DFT results

Pd7Al (Fm-3m)
functional: DFT-PBE
calculated density: 10.63 g/cm³
E_compound − E_competing phases: 24 meV per atom
atomization energy per atom: 4.00 eV per atom
density of states at the Fermi level: 1.42 per eV per atom

Na₂BiO₃ (C2)
functional: DFT-r2SCAN
calculated density: 6.09 g/cm³
E_compound − E_competing phases: 11 meV per atom
atomization energy per atom: 3.66 eV per atom

Rb₄Mn₃F₁₂ (Cmmm)
functional: r²SCAN+U
calculated density: 4.07 g/cm³
E_compound − E_competing phases: -12 meV per atom

NdTaS₃ (Pma2)
functional: DFT-PBE
calculated density: 6.72 g/cm³
E_compound − E_competing phases: 41 meV per atom
density of states at the Fermi level: 0.14 per eV per atom

MnU₂O₆ (P4₂/mnm)
functional: r²SCAN+U
calculated density: 8.17 g/cm³
E_compound − E_competing phases: -41 meV per atom

Rb₂LiAlF₆ (P3̄m1)
functional: DFT-r2SCAN
calculated density: 3.63 g/cm³
E_compound − E_competing phases: 24 meV per atom
atomization energy per atom: 4.64 eV per atom

NaRuIF5 (P-1)
functional: r²SCAN+rVV10
calculated density: 4.38 g/cm³
E_compound − E_competing phases: 40 meV per atom
atomization energy per atom: 3.72 eV per atom

Cs2NaAgCl6 (I4/mmm), no spin
functional: r²SCAN+rVV10
calculated density: 3.55 g/cm³
atomization energy per atom: 2.96 eV per atom

Zr₉Be₈Si₄Te₃ (P6̄2m)
functional: DFT-r2SCAN
calculated density: 5.74 g/cm³
E_compound − E_competing phases: -21 meV per atom
atomization energy per atom: 5.21 eV per atom

CsCr₃Te₃ (P6₃/m)
functional: r²SCAN+rVV10
calculated density: 5.42 g/cm³
E_compound − E_competing phases: 6 meV per atom
atomization energy per atom: 3.37 eV per atom

CsC2N3 (R3)
functional: DFT-r2SCAN
calculated density: 3.52 g/cm³
E_compound − E_competing phases: 34 meV per atom
atomization energy per atom: 5.25 eV per atom

FeScBr (P4/nmm)
functional: r²SCAN+rVV10
calculated density: 4.91 g/cm³
atomization energy per atom: 4.25 eV per atom
density of states at the Fermi level: 0.432 per eV per atom